Calculated properties

crystal, case, theory, remark, result
"Mo(110), with half a layer of O in threefold hollows (2×1), then modified (added F: 7.2 per nm²)", "recoil ejection of F from the surface, kick along the outward normal to the F atom, which has 3 F-Mo bonds to the surface and lies 0.02 Å below the highest atom, 1.12 nm² cell at 0 K", RPBE on r2SCAN geometries, the same calculation in r2SCAN missed its lab check on differences between elements' cohesive energies, "E_removal (neutral F to infinite separation, unrelaxed) 4.32 eV"
fluorinated (001) surface of monoclinic HfO2 with 7.6 bridging F per nm², "recoil ejection of Hf from the surface, kick 25° from the outward normal at a random open azimuth to the Hf atom, which has 4 Hf-O and 2 Hf-F bonds to the surface and lies 1.13 Å below the highest atom, 1.06 nm² cell at 0 K", HSE06 on r2SCAN geometries, not checked against measurements, "E_removal (neutral Hf to infinite separation, unrelaxed) 25.63 eV"
"Si(111), with one H on each top Si atom, then modified (added HCl: 3.5 per nm²)", "recoil ejection of Cl from the surface, kick along the outward normal to the Cl atom, which has 1 Cl-Si bond to the surface and is outermost, 1.15 nm² cell at 0 K", RPBE on r2SCAN geometries, the same calculation in r2SCAN missed its lab check on differences between elements' cohesive energies, "E_removal (neutral Cl to infinite separation, unrelaxed) 4.07 eV"